1. MnS2 (space group Fd-3m): MACE-MPA-0 (machine-learned potential) E_form -0.56 eV per atom [measured: MnS2 (hauserite, Pa-3): formation enthalpy = -223.8 kJ/mol (298.15 K)]
2. Eu2IrIn8 (space group P4/mmm): PBE+U highest spin magnetic moment among all atomic sites 6.730 μ_B
3. Cd2As2O7 (space group Fd-3m): GGA-PBEsol E_form -1.25 eV per atom
4. Mg3STe2 (space group P-3m1): MACE-MPA-0 (machine-learned potential) shear modulus (VRH average) 27.58 GPa, Hill Young's modulus E_H 69.92 GPa, C11 83.73 GPa, C12 34.03 GPa, C13 30.78 GPa, C33 93.21 GPa
5. ordered PtRuGe0.5Si1.5 (space group Pm), biaxially strained by +3% in the (001) plane, cell otherwise fixed: GGA-PBE (remark: doubtful) DOS within ~0.2 eV of E_F 0.175 states/eV per atom
6. Nb2NiO6 (space group P4_2/mnm): GGA-PBEsol E_form -2.30 eV per atom
7. B4P3N (space group P-43m): r²SCAN CBM effective mass 0.44 mₑ
8. cubic ZrPbO3 (space group Pm-3m), Pmmm initial structure: HSE06@PBE calculated VBM–CBM gap 3.50 eV